DFT results

* TiNiPt3 (Cm): r2SCAN+rVV10 V/N 14.2 Å^3/atom
* AgAuTe2 (C2/m): HSE06 (remark: doubtful: it includes the strain energy of another functional's geometry) E_f -0.12 eV/atom
* ordered Cd0.5Mg0.5S0.5Te0.5 (Pmm2), biaxially strained by -2.25% in the (100) plane: PBEsol (remark: doubtful: it relaxed to a cell whose proportions differ from the given one's by over 8%) static dielectric constant 9.2
* Na2Pd3 (Immm): MACE-MPA-0 (machine-learned potential) E_f -0.02 eV/atom
* Ba2Ir2CoRhB4 (C222): vdW-DF-cx V/N 16.6 Å^3/atom
* NaYOsH6 (F-43m): r2SCAN cell length a 7.029 Å, crystal density 5.895 g/cm3, mean nearest-neighbor separation 1.880 Å, smallest first-neighbour distance of osmium 1.707 Å, maximum distance from Os to its first-shell neighbors 1.707 Å
* CsCdZn3As3 (Pmm2): TASK calculated band gap E_g 0.70 eV
* BaMgBO3F (P-6): MS1 E_f -3.08 eV/atom